DFT results

Ge2Sb2Te5 (Cm), neutral Sb-on-Ge antisite (site 2 of 2), 36-atom cell, from the pure elements by SevenNet-0 (machine-learned potential) → defect formation energy 0.02 eV
rhombohedral Ge3Si3N8 (#146), neutral N vacancy defect (VN) (next to 2 Ge and 1 Si), 28-atom cell, from the pure elements by PET-OMat-S (machine-learned potential) → defect formation energy 2.83 eV